Calculated properties

CaCu₃O₄ (Cmmm), K substituting for Ca (K_{Ca}), 1/4 substitution / PBEsol / electronic DOS in a window of about ±0.4 eV centered on the Fermi energy 0.363 states/eV per atom / spin polarization near the Fermi level 5.63 % / cell spin magnetic moment 1.568 μB / max. atomic spin moment ms 0.213 μB
Cu₂Pt₂Y (I4/mmm), neutral Pt vacancy (V_{Pt}), 25-atom simulation cell / HSE06 / electronic DOS in a window of about ±0.4 eV centered on the Fermi energy 0.237 states/eV per atom
Ca₅Ge₃ (I4/mcm) / r2SCAN (remark: doubtful: the average over energy may be far from the value at the Fermi level itself, and can even change the other way) / electronic DOS in a window of about ±0.4 eV centered on the Fermi energy 0.467 states/eV per atom
C₄Nb₂SiTa (P3m1), B substituting for C (B_{C}) (next to 3 Nb and 1 Si), 1/16 substitution / r2SCAN-L / electronic DOS in a window of about ±0.4 eV centered on the Fermi energy 0.378 states/eV per atom
Nb₂TaW₅ (I4/mmm) / MS0 / electronic DOS in a window of about ±0.4 eV centered on the Fermi energy 0.506 states/eV per atom
NbMn8Ru3 (P3m1) / PBEsol / electronic DOS in a window of about ±0.4 eV centered on the Fermi energy 1.133 states/eV per atom
LaNi6Cu6 (C2/m), neutral Cu vacancy (site 2 of 3), 26-atom cell / PBEsol / electronic DOS in a window of about ±0.4 eV centered on the Fermi energy 0.926 states/eV per atom
NbSe₇TeW₃ (P3m1) / HSE06+D3(BJ) / electronic DOS in a window of about ±0.4 eV centered on the Fermi energy 0.208 states/eV per atom
FePd₃ (P6₃/mmc), Cr substituting for Fe (Cr_{Fe}), 1/6 substitution / r2SCAN / electronic DOS in a window of about ±0.4 eV centered on the Fermi energy 0.802 states/eV per atom / spin polarization near the Fermi level -15.65 % / cell spin magnetic moment 25.49 μB / max. atomic spin moment ms 3.580 μB
Al₂IrMo₁₂Ni (Pmm2), neutral N interstitial (Nᵢ), 32-atom simulation cell / r2SCAN+SOC / electronic DOS in a window of about ±0.4 eV centered on the Fermi energy 0.692 states/eV per atom
Ni₆SiV (P4/mmm), neutral Ni-on-Si antisite (Ni_{Si}), 32-atom simulation cell / r2SCAN / electronic DOS in a window of about ±0.4 eV centered on the Fermi energy 0.784 states/eV per atom / spin polarization near the Fermi level -9.81 % / cell spin magnetic moment 1.054 μB / max. atomic spin moment ms 0.727 μB
L21 Co₂GaMn, As substituting for Mn (As_{Mn}), x_As = 25% / LDA / electronic DOS in a window of about ±0.4 eV centered on the Fermi energy 0.668 states/eV per atom / spin polarization near the Fermi level 49.36 % / cell spin magnetic moment 14.29 μB / max. atomic spin moment ms 2.730 μB
Pd4Zn2GaSn (P4/mmm), neutral Pd vacancy, 32-atom cell / PBEsol / electronic DOS in a window of about ±0.4 eV centered on the Fermi energy 0.376 states/eV per atom
Ni₆Si₄Zr (P-6m2), Al substituting for Si (Al_{Si}) (6-fold site), 1/12 substitution / HSE06 / electronic DOS in a window of about ±0.4 eV centered on the Fermi energy 0.351 states/eV per atom
S₅Se₃TaW₃ (P1), neutral Se-on-S antisite (Se_{S}) (site 2 of 5), 24-atom simulation cell / N12 / electronic DOS in a window of about ±0.4 eV centered on the Fermi energy 0.246 states/eV per atom
Al₄Ta₂Zr (I4/mmm) / LDA / electronic DOS in a window of about ±0.4 eV centered on the Fermi energy 0.431 states/eV per atom
Nb₇Ta₂ (C2/m), W substituting for Nb (W_{Nb}) (site 1 of 4), 1/28 substitution / r2SCAN / electronic DOS in a window of about ±0.4 eV centered on the Fermi energy 1.307 states/eV per atom
ε-tantalum mononitride (P-62m), Cr substituting for Ta (Cr_{Ta}) (6-fold site), x_Cr = 11.1% / TASK (remark: doubtful: the cells may differ in a second way, such as a distortion that only some of them made, so their differences needn't come from the stated change) / electronic DOS in a window of about ±0.4 eV centered on the Fermi energy 0.212 states/eV per atom / spin polarization near the Fermi level 42.37 % / cell spin magnetic moment 2.168 μB / max. atomic spin moment ms 2.919 μB
L21 AlCu₂Hf, Zn substituting for Cu (Zn_{Cu}), 1/16 substitution / HSE06 / electronic DOS in a window of about ±0.4 eV centered on the Fermi energy 0.267 states/eV per atom
HfZr4TiN6 (Pm), C substituting for N (next to 2 Ti and 4 Zr), 1 in 12 / r2SCAN / electronic DOS in a window of about ±0.4 eV centered on the Fermi energy 0.327 states/eV per atom
BaZn₅ (Cmcm), La substituting for Ba (La_{Ba}), 1/4 substitution / r2SCAN+D3(BJ)-ATM / electronic DOS in a window of about ±0.4 eV centered on the Fermi energy 0.351 states/eV per atom
zirconium disilicide (P2₁/m) / AM05 / electronic DOS in a window of about ±0.4 eV centered on the Fermi energy 0.266 states/eV per atom
Ba2V5O9 (P4/mmm), neutral O vacancy (site 4 of 4), 32-atom cell / PBEsol / electronic DOS in a window of about ±0.4 eV centered on the Fermi energy 0.462 states/eV per atom / spin polarization near the Fermi level 11.35 % / cell spin magnetic moment 1.48 μB / max. atomic spin moment ms 0.380 μB
nickel monoaluminide (P-3m1), Ga substituting for Al (Ga_{Al}) (next to 9 Al and 3 Ni), 1/27 substitution / PBEsol / electronic DOS in a window of about ±0.4 eV centered on the Fermi energy 1.060 states/eV per atom